With mBJ, we obtain for Ca4SnPbO8 in P2/m (-3% biaxial strain in the (100) plane) (remark: doubtful) a directionally averaged hole effective mass (harmonic mean) of 2.463 m0. Calculations on ScAlO3 in R32 with optB86b-vdW (remark: doubtful) yield a directionally averaged hole effective mass (harmonic mean) of 1.803 m0. With LDA, we obtain for HfGe2SiO8 in Pmmm a directionally averaged hole effective mass (harmonic mean) of 1.666 m0. With revTPSS, we obtain for Al3AsSb2 in P3m1 (-1% biaxial strain in the (10-10) plane) a directionally averaged hole effective mass (harmonic mean) of 0.213 m0, an E_strain of 2.027 meV atom⁻¹ and a ⟨σ∥⟩ (tension positive) of -1.179 GPa. Calculations on MoSeTe in P6₃mc with rVV10 yield a directionally averaged hole effective mass (harmonic mean) of 1.135 m0, a VRH shear modulus G of 29.20 GPa, an isotropic Young's modulus in the Voigt–Reuss–Hill (VRH) scheme of 72.19 GPa, a stiffness matrix element C11 of 135.5 GPa and a stiffness matrix element C12 of 34.97 GPa. Calculations on CdGa2GeN4 in I-4 (+0.75% biaxial strain in the (001) plane) with WC yield a directionally averaged hole effective mass (harmonic mean) of 0.300 m0. Calculations on BiSb₃Se₄Te₂ in Pm (-3% equibiaxial strain in (001)) with TPSS (remark: doubtful: the gap is so narrow that the bands may be inverted) yield a directionally averaged hole effective mass (harmonic mean) of 0.142 m0. Calculations on cubic perovskite YAlO₃ with AM05 yield a directionally averaged hole effective mass (harmonic mean) of 0.727 m0.